Simulation summary

Calculations on CuRaSi2O6 (space group I4/mmm, tetragonal) with r2SCAN+U yield an E_hull of 0.0 meV atom⁻¹, a density ρ of 5.10 g/cc and a ΔH_f (incl. SOC) of -2.759 eV per atom.
With r2SCAN+U+rVV10, we obtain for falottaite (MnC2O4·3H2O) an electron mass parallel to the b-axis of 18 m0, a conduction-band effective mass along c of 18 m0 and an electron mass parallel to the a-axis of 44 m0.